Computed values

Q: What does PET-MAD-S 1.6+D3(BJ) (machine-learned potential) give for As2OSeS (P1) (-1.6% biaxial strain in the (010) plane)?
A: The energy relative to the unstrained cell is 1.296 meV/atom and the mean in-plane stress, positive in tension is -0.617 GPa.

Q: What does DFT-PBEsol give for B8 magnesium telluride (under +1.5% shear between [1-100] and [11-20])?
A: The energy relative to the unstrained cell is 0.397 meV/atom and the shear stress is 0.330 GPa.

Task: estimate the DFT-PBEsol result for Ba$_{2}$SrCaS$_{4}$ (P2/m, No. 10) ([100] axis strained uniaxially by +1.5%).
Answer: energy relative to the unstrained cell 1.260 meV/atom and uniaxial stress, positive in tension 0.968 GPa

Task: estimate the PET-OMat-S (machine-learned potential) result for Ba$_{2}$SrRuO$_{6}$ (I4/m, No. 87) ((001) in-plane biaxial strain of -1.5%, no out-of-plane cell relaxation) (remark: not the ground state).
Answer: energy relative to the unstrained cell 5.281 meV/atom and mean in-plane stress, positive in tension -3.657 GPa

Task: estimate the PET-OMAD-S (machine-learned potential) result for PtAg3 (Pm-3m) (+1% uniaxial strain along [111]).
Answer: energy relative to the unstrained cell 0.788 meV/atom and uniaxial stress, positive in tension 1.564 GPa

Q: What does BLYP give for triclinic Br$_{3}$CdCl$_{3}$RbSb (P1, no. 1) ([100] axis strained by +1.6%, remaining dimensions unchanged)?
A: The energy relative to the unstrained cell is 0.741 meV/atom and the uniaxial stress, positive in tension is 0.352 GPa.

Q: What does rVV10 give for Ca$_{2}$Al$_{2}$Se$_{5}$ (P-3m1, No. 164) (+1% (0001) biaxial strain)?
A: The energy relative to the unstrained cell is 1.461 meV/atom and the mean in-plane stress, positive in tension is 0.870 GPa.

Task: estimate the MACE-MPA-0 (machine-learned potential) result for SrPt2Hg3 (P6/mmm) (+3.38% shear strain between [0001] and [11-20]).
Answer: energy relative to the unstrained cell 2.492 meV/atom and shear stress 1.002 GPa

Task: estimate the MACE-MPA-0 (machine-learned potential) result for HgZn$_{4}$SSe$_{4}$ (R3m, No. 160) (-0.5% (10-10) biaxial strain).
Answer: energy relative to the unstrained cell 0.367 meV/atom and mean in-plane stress, positive in tension -0.486 GPa

Task: estimate the DFT-PBEsol result for ordered Sn$_{0.5}$Ge$_{0.5}$O$_{2}$ (Pmmm, No. 47) ([100] axis strained uniaxially by +4.5%).
Answer: energy relative to the unstrained cell 19.72 meV/atom and uniaxial stress, positive in tension 12.56 GPa

Q: What does PET-OMat-S (machine-learned potential) give for AlB2P3 (P3m1) (+0.75% uniaxial strain along [0001])?
A: The energy relative to the unstrained cell is 0.634 meV/atom and the uniaxial stress, positive in tension is 1.899 GPa.

Task: estimate the DFT-PBEsol result for B-V2O5 (C2/c) (+1.5% biaxial strain in the (010) plane).
Answer: energy relative to the unstrained cell 3.712 meV/atom and mean in-plane stress, positive in tension 3.861 GPa